Within GW (G0W0@PBE), cubic CaSnO$_{3}$ is found to have a calculated direct gap E$_{g}$,dir of 4.560 eV.

Within DFT-PBEsol, pyrochlore Yb$_{2}$Ti$_{2}$O$_{7}$ (+4.5% biaxial strain in the (001) plane) (remark: without LO-TO splitting) is found to have a highest optical phonon frequency at Γ of 761 cm⁻¹.